DFT results

DFT-r2SCAN gives the yttrium gallium selenide Y<sub>2</sub>GaSe (No. 166) an EFG tensor eigenvalue V<sub>zz</sub> for Y of 0.07 ×10²¹ V/m², an asymmetry parameter of the electric field gradient at Y of 0.00, an EFG tensor eigenvalue V<sub>zz</sub> for Ga of -12.2 ×10²¹ V/m², an asymmetry parameter of the electric field gradient at Ga of 0.00, a Ga quadrupolar coupling magnitude of 50.4 MHz and a max. NQR freq. (Ga) of 25.2 MHz.

r2SCAN+rVV10 predicts that the radium phosphide RaP<sub>3</sub> (No. 14) has an EFG tensor eigenvalue V<sub>zz</sub> for Ra of -12.0 ×10²¹ V/m² and an asymmetry parameter of the electric field gradient at Ra of 0.40.

r2SCAN+rVV10 predicts that the rubidium yttrium zinc bromide RbYZnBr<sub>6</sub> (No. 149) has an EFG tensor eigenvalue V<sub>zz</sub> for Zn of -0.48 ×10²¹ V/m², an asymmetry parameter of the electric field gradient at Zn of 0.00, a Zn quadrupolar coupling magnitude of 1.42 MHz, a max. NQR freq. (Zn) of 0.425 MHz, an EFG tensor eigenvalue V<sub>zz</sub> for Br of -12.8 ×10²¹ V/m² and an asymmetry parameter of the electric field gradient at Br of 0.81.

DFT-r2SCAN gives the tantalum rhodium gallium antimonide Ta<sub>2</sub>Rh<sub>2</sub>GaSb (No. 122) an EFG tensor eigenvalue V<sub>zz</sub> for Ta of 6.09 ×10²¹ V/m², an asymmetry parameter of the electric field gradient at Ta of 0.97, a Ta quadrupolar coupling magnitude of 466 MHz, a max. NQR freq. (Ta) of 89.8 MHz, an EFG tensor eigenvalue V<sub>zz</sub> for Rh of -4.93 ×10²¹ V/m² and an asymmetry parameter of the electric field gradient at Rh of 0.99.

DFT-r2SCAN predicts that intermetallic Lu<sub>2</sub>FeGa<sub>8</sub> (No. 123) has an EFG tensor eigenvalue V<sub>zz</sub> for Lu of -1.59 ×10²¹ V/m², an asymmetry parameter of the electric field gradient at Lu of 0.00, a Lu quadrupolar coupling magnitude of 134 MHz, a max. NQR freq. (Lu) of 28.7 MHz, an EFG tensor eigenvalue V<sub>zz</sub> for Fe of 1.39 ×10²¹ V/m² and an asymmetry parameter of the electric field gradient at Fe of 0.00.

r2SCAN+U gives the radium cobalt tantalum oxide Ra<sub>3</sub>CoTa<sub>2</sub>O<sub>9</sub> (No. 164) an EFG tensor eigenvalue V<sub>zz</sub> for Co of 9.29 ×10²¹ V/m², an asymmetry parameter of the electric field gradient at Co of 0.00, a Co quadrupolar coupling magnitude of 94.3 MHz, a max. NQR freq. (Co) of 20.2 MHz, an EFG tensor eigenvalue V<sub>zz</sub> for Ta of 2.92 ×10²¹ V/m² and an asymmetry parameter of the electric field gradient at Ta of 0.01.

r2SCAN+rVV10 predicts that SmAg(C2O4)(SO4)·2H2O (P21/c) has an EFG tensor eigenvalue V<sub>zz</sub> for Ag of -10.3 ×10²¹ V/m², an asymmetry parameter of the electric field gradient at Ag of 0.70, an EFG tensor eigenvalue V<sub>zz</sub> for S of -1.87 ×10²¹ V/m², an asymmetry parameter of the electric field gradient at S of 0.21, a S quadrupolar coupling magnitude of 3.13 MHz and a max. NQR freq. (S) of 1.58 MHz.

DFT-r2SCAN predicts that intermetallic Hf<sub>2</sub>Ir<sub>2</sub>Sn (No. 127) has an EFG tensor eigenvalue V<sub>zz</sub> for Hf of 27.0 ×10²¹ V/m², an asymmetry parameter of the electric field gradient at Hf of 0.40, a Hf quadrupolar coupling magnitude of 2204 MHz, a max. NQR freq. (Hf) of 464 MHz, an EFG tensor eigenvalue V<sub>zz</sub> for Sn of 4.85 ×10²¹ V/m² and an asymmetry parameter of the electric field gradient at Sn of 0.00.